Calculated properties

the reaction SiH2Cl2* → SiH2Cl* + Cl* on Ni-terminated δ-Ni2Si(100) (axes b < a < c) by rev-vdW-DF2 (remark: not checked against measurements) → reaction energy with each species adsorbed separately -0.55 eV
unpassivated W(110) surface, reaction F* + BF2* → BF3 (ligand's removal by a reducing agent's fragment; following BF3 → BF2* + F*; the grafted B is bonded to two W of the surface), 1.13 nm² surface cell by rev-vdW-DF2//r²SCAN+rVV10 (remark: not checked against measurements) → reaction energy including product desorption 0.51 eV, ΔE$_{rxn}$ (adsorbed products, before desorption) -0.10 eV, desorption energy of the volatile product 0.61 eV